| Compound | Symmetry | System | Theory | Remark | Result |
|---|---|---|---|---|---|
| Sc-substituted anatase TiO2 with 2 Sc on the Ti sublattice and 1 vacancy on the O sublattice per 12 f.u. | - | lowest-energy configuration in the search, zero-stress geometry, symmetry P1, a ≤ b along the parent anatase axes, single-domain crystal at constant strain, 0 K | r2SCAN+rVV10 with PBEsol's Born charges and ε∞ | this method missed its lab check; the cell is polar, so this may be a frozen ferroelectric's response | mean static permittivity 34.8; static permittivity along a 38.8; static permittivity along b 44.1; static permittivity along c 21.3 |
| V2B3 | Cmcm | (110) surface orientation, in-plane transport direction orthogonal to [001], no grain boundaries, purely diffuse surface scattering | r2SCAN + a Boltzmann size-effect model | not checked against measurements; its bulk resistivity comes from a calculation that missed its lab check | thin-film resistivity at 295 K (5 nm thick) 29.9 μΩ cm; thin-film resistivity at 295 K (10 nm thick) 23.3 μΩ cm; thin-film resistivity at 295 K (20 nm thick) 19.8 μΩ cm |
| InGaZnO4 (amorphous) | - | O atom (bonded to 1 In, 1 Ga and 2 Zn; 2.54 Å from the defect) at interstitial H (charge -1; as H on metal; nearest metals Ga at 1.8 Å, In at 1.9 Å, Ga at 2.7 Å, Zn at 3.0 Å and In at 3.1 Å) | r2SCAN | such values missed their lab check; a learned potential made the glass; usually not the lowest form at this charge | quadrupole coupling C_Q of ¹⁷O -2.42 MHz; field-gradient asymmetry η 0.41 |
| gas-phase reaction Ta(NMe2)5 + H2O → Ta(NMe2)4(OH) + HNMe2 | - | - | transition-state theory on r2SCAN-D4//PBE0-D3(BJ) | not checked against measurements; the reactants first form a complex; the barrier from the reactants' complex may be much higher | log10 of the rate per molecule in s⁻¹ under 100 Pa of the co-reactant (200 °C) 3.3; log10 of the rate per molecule in s⁻¹ under 100 Pa of the co-reactant (300 °C) 3.0; log10 of the rate per molecule in s⁻¹ under 100 Pa of the co-reactant (400 °C) 2.8 |
| Bi at the coincidence interface of Cu(111) with two sheets of graphene | - | 1 solute per 0.66 nm², 12:13 surface-cell coincidence, twist 16.1°, graphene strain -1.5% and -1.5% | r2SCAN+rVV10 | the same calculation in r2SCAN missed its lab check; an idealized interface, with no sites tried inside the graphene | Rice-Wang change in the work of separation per solute atom (negative if embrittling) (solute on the graphene fracture surface) 2.70 eV; change in the work of separation per area (solute on the graphene fracture surface) 0.66 J/m² |
| amorphous In-Ga-Zn oxide (In:Ga:Zn = 1:1:2) | - | O atom (bonded to 1 In, 1 Ga and 1 Zn; 1.85 Å from the defect) at interstitial H (charge -1; as a hydroxyl; nearest metals Ga at 2.4 Å, In at 2.7 Å, In at 2.8 Å, Zn at 3.0 Å and In at 3.0 Å) | r2SCAN | such values missed their lab check; a learned potential made the glass; it may ionize in a larger cell; metals trap two of the electrons, and in HSE06 such forms are almost never as stable as charge +1; includes a lasting rearrangement of the glass | quadrupole coupling C_Q of ¹⁷O 3.71 MHz; field-gradient asymmetry η 0.67 |
| threefold-coordinated Si atom with one dangling bond and three C neighbours, near the interface between SiO2 and 4H-SiC(11-20) | - | 0.8 Å into the 4H-SiC from interface 1, total charge 0, reaction: Si• + H2 → Si-H + H | r2SCAN+rVV10 | one path at one site in one model; the same calculation in HSE06 missed its lab check | energy of the initial state relative to the neutral dangling bond alone and H2 in the gas -0.04 eV; energy of the transition state relative to the neutral dangling bond alone and H2 in the gas 0.62 eV; reaction energy from separated reactants to separated products 0.74 eV |
| Si (silicon) | - | B_Si-H_i complex, global-minimum configuration found for each charge state | HSE06 | - | change in formation energy at a hydrostatic volume change of -1.5% (charge 0) -66 meV; change in formation energy at a hydrostatic volume change of +1.5% (charge 0) 62 meV; change in formation energy at -2% biaxial strain in the (001) plane in the most favourable orientation (charge 0) -114 meV; change in formation energy at +2% biaxial strain in the (001) plane in the most favourable orientation (charge 0) 102 meV; change in formation energy at -1% strain under uniaxial stress along [110] in the most favourable orientation (charge 0) -46 meV; change in formation energy at +1% strain under uniaxial stress along [110] in the most favourable orientation (charge 0) 3 meV |